We ran PBEsol (partly with r²SCAN force constants) + T-matrix and Boltzmann transport on Mn on C's site in C in Fd-3m (charge +1, 2 unpaired electrons, no free-carrier scattering, 1e20 defects/cm³) (remark: the same calculation in r2SCAN missed its lab check on dopants that give free carriers; leaves out scattering by the defect's spin or reorientation; from a small supercell, whose images affect the defect strongly) and found that its lattice thermal conductivity (LTC) at T = 200 K is 930 W m-1 K-1, its lattice thermal conductivity (LTC) at T = 400 K is 497 W m-1 K-1 and its lattice thermal conductivity (LTC) at T = 600 K is 424 W m-1 K-1.
When substitutional Al on the C site (Al$_{\mathrm{C}}$) in beta-silicon carbide (1 × 10²⁰ defects per cm³ in the +3 charge state, 2 unpaired spins each, aluminum displaced to an interstitial-like position next to its vacated site, excluding scattering by free carriers) is calculated with HSE06 (partly with r²SCAN force constants) + T-matrix and Boltzmann transport (remark: the same calculation in r2SCAN missed its lab check on dopants that give free carriers; the defect's scattering is probably a little low; leaves out scattering by the defect's spin or reorientation; may not be converged in the phonon mesh; from a small supercell, whose images affect the defect strongly), the lattice thermal conductivity (LTC) at T = 200 K is 241 W m-1 K-1, the lattice thermal conductivity (LTC) at T = 400 K is 144 W m-1 K-1 and the lattice thermal conductivity (LTC) at T = 600 K is 107 W m-1 K-1.
We ran r²SCAN + T-matrix and Boltzmann transport on substitutional Li on the Ga site (Li$_{\mathrm{Ga}}$) in β-gallium(III) oxide (1 × 10²⁰ defects per cm³ on tetrahedral gallium sites, each of charge -2, excluding scattering by free electrons and holes, mean over crystal directions) (remark: this method missed its lab check on dopants that give free carriers; the defect's scattering is probably a little low; the change in the bonds probably reaches beyond the atoms calculated) and found that its lattice thermal conductivity (LTC) at T = 200 K is 26.0 W m-1 K-1, its lattice thermal conductivity (LTC) at T = 400 K is 12.2 W m-1 K-1 and its lattice thermal conductivity (LTC) at T = 600 K is 8.10 W m-1 K-1.